First-principles data

2H-WS2, Se on the S site (Se(S)), 1 out of 16
functional: MACE-MPA-0 (machine-learned potential)
remark: doubtful: it includes the strain energy of another functional's geometry
ΔE_sub: 0.5 eV

Fe5Co3B4 in Cm, monoclinic, Mn on the Fe site (Mn(Fe)) (site 4 of 5), 1 out of 15
functional: PBEsol
ΔE_sub: -0.1 eV

ScBi2InO6 in R3, rhombohedral, Sn on the Bi site (Sn(Bi)) (site 2 of 2), 1 out of 8
functional: PBEsol
ΔE_sub: 0.4 eV

Ga2Se2Te in I4_1md, tetragonal, Ge on the Se site (Ge(Se)), 1 out of 16
functional: HSE06
remark: doubtful: it includes the strain energy of another functional's geometry
ΔE_sub: 2.4 eV

wolframite InTaO4 in P2/c, Al substituting for In, 1 in 8
functional: HSE06
ΔE_sub: -2.9 eV

Pd2Si in P31m, trigonal, Li on the Si site (Li(Si)) (site 2 of 2), 1 out of 9
functional: PBEsol
remark: doubtful
ΔE_sub: 1.2 eV

hexagonal WSi2 in P6222, Pt substituting for W, 1 in 9
functional: PBEsol
ΔE_sub: 2.0 eV

Sr3NBi in P6_3/mmc, hexagonal, S on the N site (S(N)), 1 out of 6
functional: PBEsol
remark: doubtful
ΔE_sub: -1.2 eV

chalcopyrite ZnSnP2 in I-42d, Na substituting for Sn, 1 in 8
functional: PBEsol
ΔE_sub: 1.6 eV

WO3 in Pbcm, orthorhombic, N on the O site (N(O)) (site 1 of 3), 1 out of 24
functional: PBEsol
ΔE_sub: 4.8 eV

SrZrP2O8 in P-1, S substituting for O (site 7 of 8), 1 in 32
functional: r2SCAN
remark: doubtful: the cell isn't fully relaxed
ΔE_sub: 3.7 eV

fergusonite YNbO4 in C2/c, monoclinic, Pd on the Nb site (Pd(Nb)), 1 out of 8
functional: r2SCAN+D3(BJ)
ΔE_sub: 11.2 eV

Ti5Nb3N8 in P-1, V substituting for Nb (site 1 of 2), 1 in 6
functional: PBEsol
ΔE_sub: 0.1 eV

Ba2Sr2Ca3 in R-3m, rhombohedral, Hf on the Ca site (Hf(Ca)) (next to 3 Ba, 1 Ca and 4 Sr), 1 out of 12
functional: r2SCAN+D3(BJ)-ATM
ΔE_sub: 2.5 eV

wurtzite CdTe in P6_3mc, hexagonal, vanadium on the Cd site, 1 out of 18
functional: HSE06
remark: doubtful: it includes the strain energy of another functional's geometry
ΔE_sub: 0.2 eV

Ga6N3P2As in C222, orthorhombic, S on the P site (S(P)), 1 out of 4
functional: MACE-MPA-0 (machine-learned potential)
ΔE_sub: -0.5 eV

Ti4AuSbN2 in P-6m2, hexagonal, Pb on the Sb site (Pb(Sb)), 1 out of 4
functional: LDA
remark: doubtful: it includes the strain energy of another functional's geometry
ΔE_sub: 0.4 eV

MgV2O4 in I4_1/amd, tetragonal, Na on the Mg site (Na(Mg)), 1 out of 4
functional: r2SCAN
remark: not the ground state
ΔE_sub: 1.8 eV

Ni3Bi2Se2 in C2/m, monoclinic, Pd on the Ni site (Pd(Ni)) (site 1 of 3), 1 out of 12
functional: AM05
remark: doubtful: it includes the strain energy of another functional's geometry
ΔE_sub: -0.2 eV

NaAgIn2Te4 in I-42m, tetragonal, Cd on the In site (Cd(In)), 1 out of 8
functional: PBEsol
ΔE_sub: 0.5 eV

Cr3C2 in Cmcm, orthorhombic, In on the Cr site (In(Cr)) (site 1 of 2), 1 out of 18
functional: r2SCAN
ΔE_sub: 4.4 eV

CoPd3Si4 in Pm, monoclinic, Bi on the Si site (Bi(Si)) (site 4 of 4), 1 out of 16
functional: HSE06
remark: doubtful: it includes the strain energy of another functional's geometry
ΔE_sub: 2.2 eV

MnAu7 in C2/m, monoclinic, Ni on the Mn site (Ni(Mn)), 1 out of 4
functional: r2SCAN
remark: doubtful
ΔE_sub: 1.4 eV

MgPd2Cu in C2/m, monoclinic, Co on the Cu site (Co(Cu)), 1 out of 8
functional: PBEsol
ΔE_sub: 1.0 eV

HfZr3C2 in P-3m1, trigonal, N on the C site (N(C)) (next to 6 Zr), 1 out of 12
functional: SG4
remark: doubtful: it includes the strain energy of another functional's geometry
ΔE_sub: -2.0 eV

YAu2Si2 in I4/mmm, tetragonal, Sn on the Si site (Sn(Si)), 1 out of 10
functional: PET-OMat-S (machine-learned potential)
ΔE_sub: 0.6 eV

ZrSnS4 in P1, triclinic, Ga on the Sn site (Ga(Sn)) (site 1 of 2), 1 out of 4
functional: r2SCAN+D3(BJ)
ΔE_sub: 0.8 eV

Ga7P4As3 in Cm, monoclinic, Ge on the As site (Ge(As)) (site 2 of 3), 1 out of 9
functional: r2SCAN+rVV10
ΔE_sub: 1.5 eV

HfRu2FeC in P2/m, Zr substituting for Hf, 1 in 6
functional: PET-OMat-S (machine-learned potential)
ΔE_sub: 0.2 eV

ScInS2 in P6_3/mmc, hexagonal, P on the S site (P(S)), 1 out of 16
functional: PET-OMat-S (machine-learned potential)
ΔE_sub: 1.8 eV

Zn2BiVO6 in P-1, triclinic, P on the O site (P(O)) (site 1 of 6), 1 out of 24
functional: r2SCAN+D3(BJ)-ATM
ΔE_sub: 6.0 eV

KMoPO5Cl in P4/nmm, tetragonal, Se on the P site (Se(P)), 1 out of 4
functional: PBEsol
remark: doubtful: two programs disagree under PBEsol
ΔE_sub: 5.1 eV